[r2SCAN+rVV10] orthorhombic BaSm2Se4 (space group No. 62), (100) face: surface energy σ = 0.66 J/m2
[r2SCAN, against HSE06's band edges] cubic silicon(IV) oxide (space group No. 221), fluorine-on-oxygen substitution: donor CTL below the CB minimum = 2.93 eV, depth of the deepest fluorine defect level = 2.93 eV, defect acceptor level above the valence band edge = 5.32 eV
[r2SCAN+rVV10] tetragonal Rb2CaF4 (space group No. 139): bulk modulus B_0 = 44 GPa
[r2SCAN] hexagonal PuAg2 (space group No. 191): maximum local moment m_max = 5.24 μ_B, magnetisation μ_0M = 0.00 T, magnitude of the spin polarisation of the Fermi-level density of states = 0.00 %, E(lowest non-FM order) − E(FM) = -14 meV per magnetic atom